First-principles data

compound; symmetry; functional; result
CrNiRh; P4mm; r²SCAN; net magnetic moment 0.00 μB per atom
Ir-Au-Zn compound IrAu4Zn5; P4/mmm; r²SCAN; bulk modulus 148 GPa
HgCl; I4/mmm; a fit to the RPA's screening (on r2SCAN's bands); inverse range of the screening 1.24 Å⁻¹
FeMnO4H2; Fdd2; a learned potential, on a structure that the potential relaxed and DFT didn't; "volume by a learned potential, on a structure that it relaxed and DFT didn't 8.17 Å³ per atom; formation energy by a learned potential, on a structure that it relaxed and DFT didn't -1.596 eV per atom; energy above rivals by a learned potential, on a structure that it relaxed and DFT didn't 23 meV per atom"